When an O atom (neighbours Ga at 1.89 Å (which has 4 O), Ga at 1.90 Å (5 O), In at 2.11 Å (5 O); 2.44 Å from the defect) at interstitial H (charge 0; as H on metal; nearest metals Ga at 2.1 Å, Ga at 2.5 Å, In at 2.5 Å, Ga at 2.6 Å and Ga at 3.1 Å) in amorphous In-Ga oxide (In:Ga = 1:2) is calculated with LAK on r²SCAN geometries (remark: a learned potential made the glass; this form is never the stable one in HSE06), the s-orbital spin population in the atom's PAW sphere is 0.003 electrons and the l = 1 projected spin population in the atom's PAW augmentation sphere is 0.062 electrons. When an In atom (neighbours O at 2.14, 2.18, 2.19, 2.23, 2.24 and 2.35 Å; nearest metal Ga at 2.96 Å; 4.55 Å from the defect) at interstitial H (charge 0; as H on metal; nearest metals Zn at 1.8 Å, Zn at 1.9 Å, In at 2.5 Å, Ga at 2.8 Å and Zn at 3.4 Å) in a-InGaZnO4 cooled at a rate of 3 × 10¹² K/s is calculated with LAK on r²SCAN geometries (remark: a learned potential made the glass; the structure isn't a minimum in HSE06; this form is never the stable one in HSE06), the s-orbital spin population in the atom's PAW sphere is -0.001 electrons, the l = 1 projected spin population in the atom's PAW augmentation sphere is 0.000 electrons and the d contribution to the atomic spin moment inside the PAW sphere is 0.001 electrons.